formula & symmetry & case & theory & density of states within about 0.4 eV of the Fermi energy [states/eV per atom] \\
\hline
TiSn$_3$S$_7$Te & P3m1, trigonal & Cl on the S site (Cl$_{S}$) (site 2 of 7), 1 in 21 & HSE06+D3(BJ) & 0.286 \\
A15 Nb3Sn & Pm-3n & Ga substituting for Sn, 1 in 8 & HISS & 0.895 \\
L10 AuCu & P4/mmm, tetragonal & Ge on the Au site (Ge$_{Au}$), 25% Ge & LDA & 0.319 \\
HfZrNb$_2$N$_4$ & P-1, triclinic & - & HSE06 & 0.197 \\